Simulation summary

Task: estimate the r2SCAN shifted to the HSE06 gap result for AmZrO3 (americium zirconium oxide) (Pnma).
Answer: refractive index n along [100] at λ = 589 nm 3.22, refractive index along the b axis at 589 nm 3.15 and RI at 589 nm (along c) 3.12

Q: What does DFT-r2SCAN give for the Mg-Ta-Mn compound MgTaMn4 (F-43m)?
A: The n(Ta 5d) per atom summed over filled states is 4.3, the normalized first moment of the occupied Ta 5d projected density of states about E_F is -2.07 eV, the n(Mn 3d) per atom summed over filled states is 5.9 and the normalized first moment of the occupied Mn 3d projected density of states about E_F is -2.34 eV.

Q: What does r2SCAN+rVV10 give for C14H14OSe (P-1)?
A: The first-neighbor distance r(H–O) is 0.98 Å, the first-neighbor distance r(C–H) is 1.08 Å, the first-neighbor distance r(C–O) is 1.36 Å, the d_NN(C–C) is 1.38 Å and the first-neighbor distance r(C–Se) is 1.92 Å.

Q: What does r2SCAN+U give for Ra2UTiO6 (I4/mmm)?
A: The effective mass of holes in the a–b plane is 31 m0.

Task: estimate the DFT-r2SCAN result for CaLa2O4 (calcium lanthanum oxide) (Pnma).
Answer: effective mass of holes in the a direction 1.7 m0, hole mass along the b-axis 1.8 m0 and hole eff. mass (c direction) 5.3 m0

Task: estimate the r2SCAN+U result for Cs2RbMnO4 (cesium rubidium manganese oxide) (Imm2).
Answer: magnetization M 0.2 μ_B/atom

Task: estimate the DFT-r2SCAN result for the Fe-Co compound Fe7Co (P2/m).
Answer: n(Fe 3d) per atom summed over filled states 6.8, normalized first moment of the occupied Fe 3d projected density of states about E_F -2.34 eV, n(Co 3d) per atom summed over filled states 7.7 and normalized first moment of the occupied Co 3d projected density of states about E_F -2.66 eV

Q: What does r2SCAN+rVV10 give for Hg4GeS6 (Cc)?
A: The centroid of the occupied S 3p PDOS (E_VBM = 0) is -2.41 eV.

Task: estimate the DFT-r2SCAN result for Ti2Y2Si2C (I4/mmm).
Answer: N(E_F) 0.46 per eV per atom

Q: What does r2SCAN+rVV10 give for rhombohedral CsGeCl3 (R3m)?
A: The average electron effective mass is 0.55 m0.

Q: What does DFT-r2SCAN give for CaBi3Ru4O14 (C2)?
A: The Bader volume averaged over Ca sites is 11.6 Å3, the Bader volume averaged over Bi sites is 16.5 Å3, the Bader volume averaged over Ru sites is 10.7 Å3 and the Bader volume averaged over O sites is 12.0 Å3.

Task: estimate the r2SCAN+rVV10 result for Cs6Br3ClF2 (C2/m).
Answer: distance to the convex hull 67 meV/atom, cohesive energy 3.34 eV/atom and ρ 4.06 g cm⁻³